First-principles data

- MgHg2CdS4 in I-42m, interstitial H: a hydrogen-like model (on r2SCAN+rVV10's band mass) (remark: a hydrogen-like estimate) HSE06 donor ionization energy 0.01 eV, deepest defect energy level above the VBM or below the CBM, whichever is closer (DFT-HSE06) 0.01 eV
- Mg2CdSe3 in Cc, V on Cd's site: the study of a defect in HSE06 (with r2SCAN+rVV10's lattice and size correction) HSE06 donor ionization energy 1.27 eV, deepest defect energy level above the VBM or below the CBM, whichever is closer (DFT-HSE06) 1.27 eV
- Mg5CdS6 in C2/m, Ge on Mg's site: the study of a defect in HSE06 (with r2SCAN's lattice and size correction) HSE06 donor ionization energy 2.10 eV, deepest defect energy level above the VBM or below the CBM, whichever is closer (DFT-HSE06) 0.98 eV
- orthorhombic CaO₇Ti₃ in Pnma, No. 62, Cl_O defect: the study of a defect in HSE06 (with r2SCAN's lattice and size correction) HSE06 donor ionization energy 1.32 eV, deepest defect energy level above the VBM or below the CBM, whichever is closer (DFT-HSE06) 1.32 eV
- monoclinic Cu₃Ga₃Se₂Te₄ in C2, No. 5, Ni_Cu defect: the study of a defect in HSE06 (with r2SCAN+rVV10's lattice and size correction) HSE06 donor ionization energy 1.31 eV, deepest defect energy level above the VBM or below the CBM, whichever is closer (DFT-HSE06) 0.09 eV
- cubic ordered CdTe₀.₈₇₅Se₀.₁₂₅ in F4̄3m, No. 216, Sb_Cd defect: the study of a defect in HSE06 (with r2SCAN+rVV10's lattice and size correction) HSE06 donor ionization energy 0.09 eV, deepest defect energy level above the VBM or below the CBM, whichever is closer (DFT-HSE06) 0.09 eV
- ceria (CeO2) in Fm-3m, Na on Ce's site: the study of a defect in HSE06 (with r2SCAN's lattice and size correction) HSE06 donor ionization energy 2.87 eV, acceptor transition level of the defect above the valence band maximum (HSE06) 1.60 eV, deepest defect energy level above the VBM or below the CBM, whichever is closer (DFT-HSE06) 1.60 eV
- Cd2OTe in I-42d, interstitial F: a hydrogen-like model (on r2SCAN's band mass) (remark: a hydrogen-like estimate) HSE06 donor ionization energy 0.01 eV, deepest defect energy level above the VBM or below the CBM, whichever is closer (DFT-HSE06) 0.01 eV
- hexagonal molybdenum(IV) sulfide in P6₃/mmc, No. 194, Br_S defect: the study of a defect in HSE06 (with r2SCAN+rVV10's lattice and size correction) HSE06 donor ionization energy 0.54 eV, deepest defect energy level above the VBM or below the CBM, whichever is closer (DFT-HSE06) 0.54 eV
- Zn2TeSe in R3m, Sb on Zn's site: the study of a defect in HSE06 (with r2SCAN's lattice and size correction) HSE06 donor ionization energy 0.39 eV, acceptor transition level of the defect above the valence band maximum (HSE06) 1.39 eV, deepest defect energy level above the VBM or below the CBM, whichever is closer (DFT-HSE06) 0.39 eV
- monazite-type neodymium(III) arsenate, Te_As defect: the study of a defect in HSE06 (with r2SCAN's lattice and size correction) (remark: 4f levels left out) HSE06 donor ionization energy 3.25 eV, acceptor transition level of the defect above the valence band maximum (HSE06) 3.17 eV, deepest defect energy level above the VBM or below the CBM, whichever is closer (DFT-HSE06) 3.13 eV
- rhombohedral ordered ZnTe₀.₂₅Se₀.₇₅ in R3m, No. 160, Fe_Zn defect: the study of a defect in HSE06 (with r2SCAN+rVV10's lattice and size correction) HSE06 donor ionization energy 1.55 eV, deepest defect energy level above the VBM or below the CBM, whichever is closer (DFT-HSE06) 0.01 eV
- orthorhombic AgPS in Pnma, No. 62, Mgᵢ defect: the study of a defect in HSE06 (in r2SCAN's lattice) HSE06 donor ionization energy 0.40 eV, deepest defect energy level above the VBM or below the CBM, whichever is closer (DFT-HSE06) 0.40 eV
- monoclinic ZrO2 in P21/c, Mo on Zr's site: the study of a defect in HSE06 (with r2SCAN's lattice and size correction) HSE06 donor ionization energy 2.59 eV, acceptor transition level of the defect above the valence band maximum (HSE06) 4.63 eV, deepest defect energy level above the VBM or below the CBM, whichever is closer (DFT-HSE06) 2.59 eV
- ZnMoO4 in P2/c, Ga on Zn's site: the study of a defect in HSE06 (with r2SCAN's lattice and size correction) HSE06 donor ionization energy 0.37 eV, deepest defect energy level above the VBM or below the CBM, whichever is closer (DFT-HSE06) 0.37 eV
- chalcopyrite GeSb₂Zn, P_Ge defect: a hydrogen-like model (on r2SCAN's band mass) (remark: a hydrogen-like estimate) HSE06 donor ionization energy 0.00 eV, deepest defect energy level above the VBM or below the CBM, whichever is closer (DFT-HSE06) 0.00 eV
- tetragonal lanthanum orthovanadate in I4₁/amd, No. 141, Oᵢ defect: the study of a defect in HSE06 (in r2SCAN's lattice) HSE06 donor ionization energy 3.67 eV, acceptor transition level of the defect above the valence band maximum (HSE06) 3.57 eV, deepest defect energy level above the VBM or below the CBM, whichever is closer (DFT-HSE06) 1.09 eV
- monoclinic ordered Ga₀.₇₅Al₀.₂₅N in Pm, No. 6, vanadium-for-Al substitution: the study of a defect in HSE06 (with r2SCAN's lattice and size correction) HSE06 donor ionization energy 1.86 eV, deepest defect energy level above the VBM or below the CBM, whichever is closer (DFT-HSE06) 1.86 eV
- tetragonal Ag₂GeMgSe₄ in I4̄, No. 82, Niᵢ defect: the study of a defect in HSE06 (with r2SCAN+rVV10's lattice and size correction) HSE06 donor ionization energy 0.35 eV, deepest defect energy level above the VBM or below the CBM, whichever is closer (DFT-HSE06) 0.35 eV
- monoclinic LaTaO4 in P21/c, W on Ta's site: the study of a defect in HSE06 (with r2SCAN's lattice and size correction) HSE06 donor ionization energy 1.32 eV, acceptor transition level of the defect above the valence band maximum (HSE06) 4.13 eV, deepest defect energy level above the VBM or below the CBM, whichever is closer (DFT-HSE06) 1.32 eV
- tetragonal BeTe₂Zn in P4̄m2, No. 115, Sb_Be defect: the study of a defect in HSE06 (with r2SCAN+rVV10's lattice and size correction) HSE06 donor ionization energy 1.19 eV, acceptor transition level of the defect above the valence band maximum (HSE06) 1.63 eV, deepest defect energy level above the VBM or below the CBM, whichever is closer (DFT-HSE06) 1.19 eV
- scheelite scandium orthovanadate, Clᵢ defect: the study of a defect in HSE06 (with r2SCAN's lattice and size correction) HSE06 donor ionization energy 1.76 eV, acceptor transition level of the defect above the valence band maximum (HSE06) 2.91 eV, deepest defect energy level above the VBM or below the CBM, whichever is closer (DFT-HSE06) 1.76 eV
- V2O5 in C2/m, Ti on V's site: the study of a defect in HSE06 (with r2SCAN+rVV10's lattice and size correction) HSE06 donor ionization energy 1.60 eV, acceptor transition level of the defect above the valence band maximum (HSE06) 1.69 eV, deepest defect energy level above the VBM or below the CBM, whichever is closer (DFT-HSE06) 1.60 eV
- calcium-ferrite-type CaGa₂O₄ in Pnma, No. 62, Gaᵢ defect: a hydrogen-like model (on r2SCAN's band mass) (remark: a hydrogen-like estimate) HSE06 donor ionization energy 0.02 eV
- skippenite (Bi2TeSe2) in R-3m, Sn on Bi's site: the study of a defect in HSE06 (with r2SCAN+rVV10's lattice and size correction) HSE06 donor ionization energy 0.64 eV, acceptor transition level of the defect above the valence band maximum (HSE06) 0.52 eV, deepest defect energy level above the VBM or below the CBM, whichever is closer (DFT-HSE06) 0.52 eV
- scheelite-type yttrium vanadate, Sᵢ defect: the study of a defect in HSE06 (with r2SCAN's lattice and size correction) HSE06 donor ionization energy 1.68 eV, acceptor transition level of the defect above the valence band maximum (HSE06) 2.83 eV, deepest defect energy level above the VBM or below the CBM, whichever is closer (DFT-HSE06) 1.68 eV
- tetragonal dysprosium orthoniobate in I4₁/a, No. 88, Clᵢ defect: the study of a defect in HSE06 (with r2SCAN's lattice and size correction) (remark: 4f levels left out) HSE06 donor ionization energy 3.53 eV, acceptor transition level of the defect above the valence band maximum (HSE06) 2.02 eV, deepest defect energy level above the VBM or below the CBM, whichever is closer (DFT-HSE06) 2.02 eV
- CdI2-type SiS2 in P-3m1, N on S's site: the study of a defect in HSE06 (with r2SCAN+rVV10's lattice and size correction) HSE06 donor ionization energy 1.37 eV, acceptor transition level of the defect above the valence band maximum (HSE06) 0.85 eV, deepest defect energy level above the VBM or below the CBM, whichever is closer (DFT-HSE06) 0.85 eV
- orthorhombic indium(I) fluoride in Pbcm, No. 57, O_F defect: the study of a defect in HSE06 (with r2SCAN+rVV10's lattice and size correction) HSE06 donor ionization energy 0.83 eV, acceptor transition level of the defect above the valence band maximum (HSE06) 0.05 eV, deepest defect energy level above the VBM or below the CBM, whichever is closer (DFT-HSE06) 0.05 eV
- orthorhombic yttrium molybdate in Pbcn, No. 60, Hf_Y defect: the study of a defect in HSE06 (with r2SCAN's lattice and size correction) HSE06 donor ionization energy 0.65 eV, deepest defect energy level above the VBM or below the CBM, whichever is closer (DFT-HSE06) 0.65 eV
- monoclinic GeN₄SiZn₂ in P2₁, No. 4, Cr_Zn defect: the study of a defect in HSE06 (in r2SCAN's lattice) HSE06 donor ionization energy 1.86 eV, acceptor transition level of the defect above the valence band maximum (HSE06) 4.06 eV, deepest defect energy level above the VBM or below the CBM, whichever is closer (DFT-HSE06) 1.86 eV
- tetragonal AsInS₄ in I4̄, No. 82, Clᵢ defect: the study of a defect in HSE06 (with r2SCAN's lattice and size correction) HSE06 donor ionization energy 1.55 eV, acceptor transition level of the defect above the valence band maximum (HSE06) 1.59 eV, deepest defect energy level above the VBM or below the CBM, whichever is closer (DFT-HSE06) 1.55 eV